formula; symmetry; method; remark; E_f [eV per atom]
Au6Sb3Te2Se; Cm, monoclinic; HSE06 hybrid DFT; doubtful: it includes the strain energy of another functional's geometry; 0.0